At the RPBE level, Cl-decorated Σ5 (210)[001] symmetric tilt GB in face-centred cubic Ir (segregant areal density 1.21 nm^-2) (remark: the same calculation in r2SCAN missed its lab check) shows an energy change on moving the solute from its most stable bulk Ir site to the most stable segregation site (negative if bound) of -1.85 eV.